First-principles data

We ran HSE06 on r²SCAN geometries on an O atom (bonded to 3 Ga; 3.29 Å from the defect) at an O vacancy holding one H (charge -1; as H on metal; the missing O was bonded to 2 In and 1 Zn; nearest metals Zn at 1.4 Å, Ga at 1.5 Å, In at 2.4 Å, Zn at 2.9 Å and Zn at 3.5 Å) in a-InGaZnO$_{4}$ (cooling rate 3 K/ps) (remark: such values missed their lab check; a learned potential made the glass; metals trap two of the electrons, and in HSE06 such forms are almost never as stable as charge +1) and found that its ¹⁷O NMR quadrupolar coupling parameter C_Q is 5.21 MHz.